GW (G0W0 from r²SCAN) gives Al3Ga2PAs4 (Imm2, no. 44) a calculated lowest direct bandgap of 2.140 eV.
HSEsol gives OCl2 (I41/amd, no. 141) a calculated lowest direct bandgap of 3.144 eV.
HSE06 gives Mg2SiTe4 (I-42m, no. 121) a calculated lowest direct bandgap of 2.785 eV, a Hill shear modulus of 10.50 GPa, a polycrystalline Young's modulus (Hill) of 27.50 GPa, a c11 of 37.25 GPa, a c12 of 13.91 GPa and a c13 of 21.37 GPa.
r2SCAN predicts that GaZn2AgO4 (I-42m, no. 121) (at 4 gigapascals) has a calculated lowest direct bandgap of 0.729 eV.